DFT results

Formula; Space group; Case; Functional; Workfunction [eV]
orthorhombic V3W2Mo3(010) slab; Immm, #71; 8.7 Å film; r²SCAN; 4.69